When the (110) Heusler MnNi₂Ge surface (6.1 Å film) is calculated with PBEsol, the workfunction is 4.67 eV.